According to DFT (r2SCAN), a Bi_Mg center (6-fold site) in tetragonal Mg2TiO4 (1 out of 8) has an a of 6.089 Å, a c of 8.564 Å, a ⟨dNN⟩ (dopant site, 6-fold coordination) of 2.313 Å and a relative change in volume per atom of 5.978 %.
According to OFR2, a neutral V_In center in Ni3InSnS2 in R-3m, no. 166 (28-atom cell, chemical potentials of the pure elements) (remark: doubtful) has a formation enthalpy of 1.49 eV.
At the hybrid DFT (HSE06) level, a neutral V_Si center (site 6 of 7) in SnSi7C2 in Cm, no. 8 (30-atom cell, chemical potentials of the pure elements) (remark: doubtful: it includes the strain energy of another functional's geometry) shows a formation enthalpy of 2.90 eV.
At the MS1 level, the (110) facet of Hf4IrAu in P4/mmm, no. 123 (film 9.1 angstroms in thickness) (remark: doubtful: it includes the strain energy of another functional's geometry) shows a surface energy σ of 1.89 J m⁻².
According to r2SCAN+SOC, V substituting for Au in beta-Ti3Au in Pm-3n (1 in 8) has a density of states N(E) averaged over approximately EF ± 0.4 eV of 1.172 states/eV per atom.
According to vdW-DF-cx, a Bi_Te center (site 1 of 2) in MgCu2SiSTe3 in Cm, no. 8 (1 out of 12) has a calculated maximum gap around the Fermi energy of 0.700 eV and a calculated E_LUMO − E_HOMO of 0.000 eV.
At the DFT-PBEsol level, ZrSn2TeSSe4 in Cm, no. 8 (remark: doubtful: it includes the strain energy of another functional's geometry) shows a mixing energy relative to ZrSn2S2Se4 and ZrSn2Te2Se4 in the Cm structure of 12.30 meV per atom.
At the r2SCANh level, Re substituting for Y in YVO4 in I41/amd (1 in 8) (remark: doubtful) shows a calculated maximum gap around the Fermi energy of 1.779 eV. Experimentally, undoped YVO4 (I41/amd) has an optical gap of 4.0 eV (absorption edge, approximate).
According to DFT-PBEsol, ZrPt5 in P2/m has a density of states N(E) averaged over approximately EF ± 0.4 eV of 0.740 states/eV per atom.
At the DFT (r2SCAN) level, the (0001) facet of MgMn2F6 in R-3, no. 148 (film 10.1 angstroms in thickness) shows a highest spin moment of any atom of 4.437 μ_B.
At the DFT-PBEsol level, the (001) facet of TaNiGe in Pnma, no. 62 (film 14.2 angstroms in thickness) shows an electron work function of 4.35 eV.
At the SevenNet-0 (machine-learned potential) level, Sn5PbO8 in P2/m, no. 10 (remark: doubtful: it relaxed to a cell whose proportions differ from the given one's by over 8%) shows a G_Hill of 22.49 GPa, a Young's modulus (Voigt–Reuss–Hill average) of 58.55 GPa, a max. Γ phonon freq. (computed cell) of 566.9 cm^-1, a mixing energy relative to Pb3O4 and Sn3O4 in the Pbam structure of 72.41 meV per atom, a Hill-averaged Poisson ratio of 0.301 and a polycrystalline longitudinal sound velocity of 3.478 km s⁻¹.
At the PET-OMat-S (machine-learned potential) level, YRh2Zn4 in P4_2/mnm, no. 136 shows an elastic modulus C44 of 18.71 GPa, a Hill-averaged Poisson ratio of 0.412, a polycrystalline longitudinal sound velocity of 4.092 km s⁻¹, a transverse elastic wave velocity in the polycrystal of 1.583 km s⁻¹ and an elastic Debye temperature θD of 208.7 K.
At the DFT-PBEsol level, Au2SnBi in P-6m2, no. 187 (remark: without LO-TO splitting) shows an ω_max(Γ) of 158 cm^-1.
At the hybrid DFT (HSE06) level, a neutral V_Pd center in PdCuGaO4 in Imma, no. 74 (28-atom cell, chemical potentials of the pure elements) (remark: doubtful: it includes the strain energy of another functional's geometry) shows a formation enthalpy of 0.25 eV.
According to HSEsol, the (001) facet of Ba2Sr6Ca in C2/m, no. 12 (film 11.9 angstroms in thickness) (remark: doubtful: it includes the strain energy of another functional's geometry) has a surface energy σ of 0.42 J m⁻².
According to DFT (r2SCAN), PbSnSTe in P-1, no. 2 has an a of 4.370 Å, a b of 7.525 Å and a c of 7.580 Å.
According to PET-OMat-S (machine-learned potential), Ag2MnSnBr6 in R-3, no. 148 has a bulk modulus B of 27 GPa.
At the mBEEF level, Rb2WClI5 in I4mm, no. 107 shows a formation energy of -0.93 eV per atom.
At the DFT-PBEsol level, the (110) facet of HfZr4Zn5 in P4/mmm, no. 123 (film 9.3 angstroms in thickness) shows a density of states N(E) averaged over approximately EF ± 0.2 eV of 0.935 states/eV per atom.
According to DFT (LDA), In substituting for Sn (site 2 of 4) in Sn4S7Te in Pm (25% In) (remark: doubtful: the average over energy may be far from the value at the Fermi level itself, and can even change the other way) has a density of states N(E) averaged over approximately EF ± 0.4 eV of 0.260 states/eV per atom.
At the DFT (r2SCAN) level, a neutral Ti vacancy in ScTiN in Pnma (24-atom cell, from the pure elements) shows a formation enthalpy of 2.90 eV.
At the hybrid DFT (HSE06) level, NaAu3TiTe4 in P-43m, no. 215 shows a calculated maximum gap around the Fermi energy of 1.425 eV and a calculated E_LUMO − E_HOMO of 1.425 eV.
At the DFT-PBEsol level, Pd4Au5 in I4/mmm, no. 139 shows a lowest zone-centre optic mode frequency (negative when imaginary) of 85.69 cm^-1.
At the DFT (LDA) level, CrMnSe4 in P2/m shows a magnetic moment of 0.87 μ_B/atom.
At the AM05+U level, SrFeO6I in P312, no. 149 (remark: not the ground state) shows a calculated maximum gap around the Fermi energy of 1.748 eV and a calculated E_LUMO − E_HOMO of 1.748 eV.
At the hybrid DFT (HSE06) level, a Ce_Ti center in C54 TiSi2 in Fddd, no. 70 (1 out of 12) (remark: doubtful: it includes the strain energy of another functional's geometry) shows an energy of substitution of 2.95 eV.
According to DFT (LDA), the (110) surface of Ba2CdAsBi in Cmc21 (9.1 Å film) has a calculated minimum direct band gap of 0.665 eV.
According to r2SCAN+rVV10, a Sr_K center (site 1 of 2) in KTe in P-62m, no. 189 (1 out of 18) (remark: doubtful: it includes the strain energy of another functional's geometry) has an energy of substitution of -1.74 eV.
According to PBEsol+D3(BJ), AgC2N3 in Pnma has a calculated maximum gap around the Fermi energy of 3.486 eV and a calculated E_LUMO − E_HOMO of 3.486 eV.
According to DFT-PBEsol, SrNi4Ga2 in I4/mcm, no. 140 has an atomic volume of 14.7 Å³/atom.
According to DFT (r2SCAN), an Al_Ti center in tistarite (Ti2O3) (1 out of 16) has an energy of substitution of 0.40 eV.